First-principles data

Within DFT (r2SCAN), a Zn atom (neighbours O at 1.95, 2.00, 2.02 and 2.12 Å; nearest metal Zn at 2.80 Å; 1.88 Å from the defect) at an O vacancy (charge +1; the missing O was bonded to 1 In, 1 Ga and 2 Zn; nearest metals Ga at 1.8 Å, Zn at 1.9 Å, In at 2.5 Å, Zn at 2.8 Å and Ga at 3.6 Å) in amorphous InGaZnO4 (cooled at 3 K/ps) (remark: not checked against measurements; a learned potential made the glass; it may ionize in a larger cell; the isotropic part lacks core polarization; this form is never the stable one in HSE06) is found to have a zinc-67 isotropic hyperfine constant of 42.4 MHz, a smallest-magnitude ⁶⁷Zn A-tensor principal component of 38.2 MHz, an intermediate-magnitude principal value of the ⁶⁷Zn hyperfine tensor of 41.5 MHz and a ⁶⁷Zn hyperfine coupling A_zz (largest-magnitude principal value) of 47.4 MHz.